{"compound": "Mn2Au5", "space_group": "C2/m", "system": "(100) surface, 13.5 Å film", "method": "GGA-PBEsol", "mean distance to the nearest neighbour [Å]": 2.748, "distance between the film's outermost nuclei [Å]": 12.62, "shortest distance between two atoms [Å]": 2.687}
{"compound": "Cu2TlSe2(100) slab", "space_group": "I4/mmm", "system": "5.7 Å film", "method": "GGA-PBE", "density of states within about 0.2 eV of the Fermi level [states/eV per atom]": 0.510}
{"compound": "WMoN", "space_group": "I-4m2", "system": "(100) surface, 4.2 Å film", "method": "SevenNet-l3i5 (machine-learned potential)", "surface energy [J/m²]": 1.6}
{"compound": "ordered Ga0.6Al0.4As", "space_group": "R3m", "system": "Se_As (site 1 of 5), 1 in 20", "method": "GGA-PBEsol", "theoretical widest gap near the Fermi level [eV]": 0.534, "theoretical gap between filled and empty levels [eV]": 0.000, "experiment": "Ga0.6Al0.4As (alloy, F-43m): band gap = 1.92 eV (film, 296 K, band-edge photoluminescence peak energy, composition by AES)"}
{"compound": "L12 Fe3Pd(111) slab", "system": "6.4 Å film", "method": "GGA-PBEsol", "density of states within about 0.2 eV of the Fermi level [states/eV per atom]": 1.299, "spin polarisation near the Fermi level [%]": -66.43, "largest spin moment on one atom [μB]": 2.798}
{"compound": "schiavinatoite (BNbO4)", "method": "PBE0@PBE", "theoretical band gap [eV]": 5.6}
{"compound": "AlN", "system": "neutral Vac_N in a sheet, 32-atom cell", "method": "r2SCAN meta-GGA", "net spin moment of the cell [μB]": 1, "largest spin moment on one atom [μB]": 0.011}
{"compound": "NaPd2O3", "space_group": "R-3m", "method": "SCAN", "remark": "doubtful: it includes the strain energy of another functional's geometry", "formation energy [eV per atom]": -1.0}
{"compound": "ordered Nb3Al0.5Ga0.5", "space_group": "Pm-3", "method": "GGA-PBEsol", "density of states within about 0.4 eV of the Fermi level [states/eV per atom]": 1.255, "energy of mixing from Nb3Al and Nb3Ga in the Pm-3n structure [meV/atom]": -3.491}
{"compound": "TaWN2", "space_group": "Pmm2", "system": "Ti_Ta, 1 in 8", "method": "SevenNet-0 (machine-learned potential)", "substitution energy [eV]": -1.5}
{"compound": "ordered Sc0.6Al0.2Ga0.2N", "space_group": "Cmcm", "method": "PET-OMAD-S (machine-learned potential)", "formation energy [eV per atom]": -1.5}
{"compound": "BaIn2Al2(010) slab", "space_group": "Imm2", "system": "4.7 Å film", "method": "GGA-PBEsol", "density of states within about 0.2 eV of the Fermi level [states/eV per atom]": 0.831}
{"compound": "ordered Si0.125Ge0.875", "space_group": "P-43m", "system": "C_Ge (next to 4 Ge), 1 in 56", "method": "GGA-PBE", "substitution energy [eV]": 2.2}
{"compound": "zinc-blende CuCl", "space_group": "F-43m", "system": "(110) surface, 11.2 Å film", "method": "HSE06 hybrid DFT", "theoretical band gap [eV]": 3.1, "experiment": "bulk CuCl (sphalerite, F-43m): band gap = 3.4 eV (4.2 K, direct)"}
{"compound": "ordered Zr0.5Ti0.5Ga0.25Al0.75", "space_group": "P2/m", "method": "r2SCAN meta-GGA", "density of states within about 0.4 eV of the Fermi level [states/eV per atom]": 0.713, "energy of mixing from Ti4GaAl3 and Zr4GaAl3 in the Pmmm structure [meV/atom]": 39.20}
{"compound": "PtHgSn", "space_group": "F-43m", "system": "Ni_Pt, 1 in 8", "method": "SevenNet-0 (machine-learned potential)", "substitution energy [eV]": 0.7}